monoclinic hafnium dioxide (space group P2₁/c), Mo replacing Hf (Mo_Hf), lowest-energy structure taken separately for each charge by DD-r2SCAN (remark: the supercell may bias an open shell's anisotropy; not checked against measurements) -> dΔE_f/dε for (001) in-plane biaxial strain (positive in tension), q = -1, ε_F = 0 at the VBM -32 meV/%, formation energy strain slope, uniaxial tension ∥ [100], q = -1, E_F − E_VBM = 0 -74 meV/%
NiSi2 (space group Fm-3m), C on Si's site by r2SCAN + defect scattering theory (remark: not checked against measurements; the real crystal may never be dilute in its defects) -> residual resistivity per atomic percent in the dilute limit 5.33 μΩ cm per at.%
initially clean AlN(101̄0) after adsorption of 2.2 H atoms per nm², reaction 1/2 H2(g) → H(surface), surface area of 0.93 nm² per cell by RPBE//r2SCAN+rVV10 (remark: not checked against measurements) -> average ΔE of reaction over the coverage range from zero to the present coverage -0.69 eV
Ba₃Hg₁₀In (space group Immm), structure optimized with r2SCAN, axes chosen so that c > b > a by DFT (r2SCAN) -> ρ₀λ product along a (constant mean free path approximation) 23.9 ×10⁻¹⁶ Ω m², (ρ₀λ)_b, constant mean free path 37.1 ×10⁻¹⁶ Ω m², product of bulk resistivity and electron mean free path for current along c, with constant mean free path 26.1 ×10⁻¹⁶ Ω m², constant-mean-free-path ρλ (harmonic mean over the three principal axes) 28.0 ×10⁻¹⁶ Ω m²